crystal; symmetry; theory; remark; E_form [eV atom⁻¹]
SrAgBr6; P-1; rev-vdW-DF2; doubtful: it includes the strain energy of another functional's geometry; -1.1
Hg2SnGeP4; No. 82; HSE06 hybrid DFT; -; 0.0
Ba3Pd3Zn3GaSi2; No. 8; r2SCAN meta-GGA; -; -0.5
SrAg2Se2; No. 164; GGA-PBEsol; -; -0.9
Ga3AlSb2As2; No. 38; mBEEF; -; -0.3
LaScP2; No. 166; PET-OMAD-S (machine-learned potential); -; -1.4
Zr4CN; No. 119; OFR2; doubtful: it includes the strain energy of another functional's geometry; -1.1
Hf2TaInC; No. 123; GGA-PBEsol; -; -0.4
MgLuCu3Ag; No. 160; WC; doubtful: it includes the strain energy of another functional's geometry; -0.2
Cs3Rb2AgSb2; R-3m; rev-vdW-DF2; -; -0.4
LuNiSiN; P4/nmm; HSE06 hybrid DFT; doubtful: it includes the strain energy of another functional's geometry; -1.1
BeAg2SnS4; No. 121; r2SCAN meta-GGA; -; -0.5
Pb3MgSnTe5; R3m; PET-OMat-S (machine-learned potential); -; -0.5
Cs2K2ZnAs2; No. 166; HSE06 hybrid DFT; -; -0.5
Al4PAs2Sb; No. 121; r2SCAN meta-GGA; -; -0.5
HgMgZnS2Se; No. 6; r2SCAN meta-GGA; -; -0.9